Crystal; Symmetry; System; Method; Result
tetragonal TaCoGe; P4/nmm; +1.5% uniaxial strain along [001], other dimensions held; r2SCAN+SOC; "density of states within about 0.2 eV of the Fermi energy 0.381 states/eV per atom; strain-induced change in total energy 3.941 meV atom⁻¹; uniaxial tensile stress (negative in compression) 5.857 GPa"
BaCdIn3; I-4m2; -; r2SCAN meta-GGA; density of states within about 0.2 eV of the Fermi energy 0.310 states/eV per atom
orthorhombic Y2AuCu; Amm2; -; HSEsol+SOC; "density of states within about 0.2 eV of the Fermi energy 0.668 states/eV per atom; mean carrier speed at the Fermi energy 3.481 10⁵ m/s"
Mg2Zn3Al; R-3m; -0.8% biaxial strain in the (0001) plane; HSE06 hybrid DFT; "density of states within about 0.2 eV of the Fermi energy 0.257 states/eV per atom; strain-induced change in total energy 0.899 meV atom⁻¹; direction-averaged in-plane stress σip (positive for tension) -1.001 GPa"